r²SCAN on r²SCAN+rVV10 geometries run on bare monoclinic HfO2(-111), surface Hf atom (bonded to 6 O, and to N of the adsorbate; 0.9 Å below the adsorbate-free surface's top heavy atom; one of 3 alike) beside the adsorbed product of the step Sn(NMe2)4 → Sn(NMe2)3* + NMe2*, coverage 0.76 per nm² (remark: the product may have lower forms) finished: Bader atomic charge q(Hf) in the electronic ground state = 2.63 e, final-state Bader charge of Hf, including the core-hole charge = 2.75 e, peak-to-peak variation of the initial-state hafnium 4f7/2 shift among like atoms = 0.36 eV
rev-vdW-DF2 run on hydroxylated α-cristobalite SiO2(101) (single silanols, 4.9 OH/nm²), band of the Hf-Cl stretch of Cl bonded to Hf (2 modes per cell) at the reacting site after the step O-HfCl3* + H2O2 → O-HfCl2(OOH)* + HCl (earlier: HfCl4 binds at O-H and loses Cl as HCl), in-plane cell area of 1.6 nm² (remark: such values missed their lab check in r2SCAN+rVV10; the product may have lower forms; less sure, as it couples to atoms that were held) finished: ω_harm (intensity-weighted mean) = 347 cm⁻¹